DFT results

ωB97M-V/SMD//B3LYP-D4 predicts that the third transition state in the aqueous cleavage of the Si-O bond of Si(OH)3-OSiH3 (a cluster model of SiO2) by water (helped by H3PO4) (3 further explicit waters, etchant at 1 mol/L, associative path; at this point: H transfer) has a Wiberg bond index of the Si–O bond to the leaving group of 0.41, a charge of the central Si in Knizia's intrinsic atomic orbital scheme of 1.87 e and a charge of the departing O atom in the intrinsic atomic orbital basis of -0.89 e. PBEsol ΔSCF on r2SCAN+rVV10 geometries predicts that a C atom (bonded to 3 H and N; one of 6 alike) of intact adsorbed Ga(NMe2)3 on α-cristobalite SiO$_{2}$(101) with 4.9 Q³ silanols/nm² (surface coverage 0.61 nm⁻²) (remark: not checked against measurements; at best metastable, as a reacted form is lower) has a core-level C 1s binding-energy shift (relative to C bonded to 3 H and N in gaseous Ga(NMe2)3) of 0.21 eV. r2SCAN+rVV10 gives tetragonal (P42/nmc) Hf$_{0.5}$Zr$_{0.5}$O$_{2}$ co-doped with 3.12 at.% Ge and 3.12 at.% Ti (cation basis) (zero stress, one Hf$_{15}$Zr$_{15}$GeTiO$_{64}$ special quasirandom structure (SQS)) a mean Ge charge state from Bader partitioning, positive for electron loss of 2.50 e, a mean Hf charge state from Bader partitioning, positive for electron loss of 2.74 e, a mean Zr charge state from Bader partitioning, positive for electron loss of 2.70 e, a mean Ti charge state from Bader partitioning, positive for electron loss of 2.34 e and a mean O charge state from Bader partitioning, positive for electron loss of -1.35 e. CCSD(T)//ωB97X-D3(BJ) gives gaseous NbO2(OH) (name: hydroxodioxoniobium) (remark: not checked against measurements) an IE_v of 10.66 eV, a first adiabatic ionization energy of 10.23 eV, a vertical electron affinity (VEA) of 1.82 eV, an adiabatic electron affinity EA_ad of 2.03 eV and a first VDE of the corresponding monoanion of 2.09 eV.